| Formula | Case | Functional | Remark | log10 of the forward rate constant (s⁻¹) from the ZPE-corrected barrier at 125 °C | log10 of the forward rate constant (s⁻¹) from the ZPE-corrected barrier at 400 °C |
|---|---|---|---|---|---|
| SiO2 on Si(001) (model 3) | Si dangling bond (backed by three Si, a model of the Pb1 centre) near the interface, 1.0 Å into the Si from interface 1, total charge 0, reaction: Si-H → H in one of that atom's back bonds | HSE06 + transition-state theory with a kT/h prefactor | one path at one site in one model; this method missed its lab check | -11.4 | -1.2 |